First-principles data

trigonal PtSn3S4Se4 (P3m1, No. 156) / HSE06 / calculated largest gap near EF: 1.087 eV / calculated occupied-unoccupied gap: 1.087 eV
tetragonal IrV8(100) (I4/mmm, No. 139), slab thickness = 17.8 Å / HSEsol / calculated VBM–CBM gap: 0.0 eV
CsInVCl6 (P312), (11-20) surface, 6.5 Å film / HSE06 (remark: not the ground state) / largest local magnetic moment (spin contribution): 2.526 μB
tetragonal TaZrC2(101) (P4/nmm, No. 129), slab thickness = 9.1 Å / r²SCAN / near-Fermi-level density of states (DOS, window half-width ≈ 0.2 eV): 0.230 states/eV per atom